According to PBEsol, rhombohedral N8 Pb1 Si5 (No. 166) has a K_0 of 252 GPa. According to PBE, Li2S (P63/mmc) has a K_0 of 40 GPa. Measurements on Li2S (Fm-3m) find a bulk modulus of 52 GPa. According to PBE, tetragonal Au1 In1 P2 (No. 115) has a K_0 of 63 GPa. At the PET-OMat-S (machine-learned potential) level, rhombohedral Co1 Mn3 Si4 (No. 146) shows a K_0 of 167 GPa.